DFT results

diamond cubic Si, Ti at a substitutional site (Ti_Si), charge -1, spin 1/2, about D2d symmetry, nucleus: Si with 4 Si at 2.35 to 2.36 Å, 7.71 Å from the atom with the most spin, mean of 4 alike | PBEsol on HSE06 geometries (remark: sensitive to the k-mesh; the isotropic part lacks core polarization) | ²⁹Si isotropic hf coupling (A_xx + A_yy + A_zz)/3: 0.80 MHz | anisotropic HF interaction constant b for ²⁹Si (defined by A∥ = a + 2b): 0.09 MHz
4H-SiC [P63mc], vacancy of C, 4H polytype, charge +1, spin 1/2, on the quasi-cubic site of C, about Cs symmetry, nucleus: Si with 3 C at 1.85 to 1.90 Å, with the most spin | PBEsol on HSE06 geometries (remark: the isotropic part lacks core polarization) | ²⁹Si isotropic hf coupling (A_xx + A_yy + A_zz)/3: -149 MHz | anisotropic HF interaction constant b for ²⁹Si (defined by A∥ = a + 2b): -19.2 MHz